Simulation summary

tetragonal Ga2Sr3O6 (space group No. 139) was studied in r²SCAN, where its rms displacement along one axis at 0 K (Sr) equals 0.038 Å, its rms displacement along one axis at 0 K (Ga) equals 0.035 Å and its rms displacement along one axis at 0 K (O) equals 0.059 Å.

tetragonal Bi2GdO4Cl (space group No. 123) (evaluated at temperature T = 300 K) was studied in r²SCAN, where its median speed (heat carriers along the worst direction) equals 0.83 km/s and its median lifetime (heat carriers along the worst direction) equals 22 ps.

layered antiperovskite Na4OI2 was studied in r²SCAN, where its highest phonon frequency equals 424 cm-1, its highest longitudinal phonon frequency at gamma equals 424 cm-1, its mean phonon frequency equals 156 cm-1, its Debye temperature of the mean phonon frequency equals 300 K, its widest phonon gap equals 29 cm-1 and its zero point energy equals 29.1 meV/atom.

N-type carriers in orthorhombic InAg2F5 (space group No. 63) was studied in r²SCAN with spin–orbit coupling, where its highest power factor over relaxation time (300 K) equals 3.0 ×10¹⁰ W/(m K² s), its highest power factor over relaxation time (600 K) equals 8.5 ×10¹⁰ W/(m K² s) and its highest power factor over relaxation time (900 K) equals 16 ×10¹⁰ W/(m K² s).

GeAsSe (space group C2/m) was studied in r²SCAN+rVV10, where its calculated least direct gap equals 0.73 eV.

Within r²SCAN+rVV10, tetragonal In2CuAgTe4 (space group No. 82) (evaluated at temperature T = 300 K) is found to have a cubic forces at classical thermal displacements percent of harmonic of 23, a four phonon percent of heat carrying phonons scattering of 23 and a tunnelling percent of conductivity of 3.

Within r²SCAN, monoclinic Ga2Ag2GeO6 (space group No. 12) (evaluated at temperature T = 600 K) is found to have a frequency below which heat is carried in 100 nm grains (50%) of 97 cm-1 and a frequency below which heat is carried in 100 nm grains (90%) of 255 cm-1.

Within r²SCAN with spin–orbit coupling, hole-type charge carriers in scheelite-type yttrium orthovanadate is found to have a highest power factor over relaxation time (300 K) of 20 ×10¹⁰ W/(m K² s), a highest power factor over relaxation time (600 K) of 36 ×10¹⁰ W/(m K² s) and a highest power factor over relaxation time (900 K) of 41 ×10¹⁰ W/(m K² s).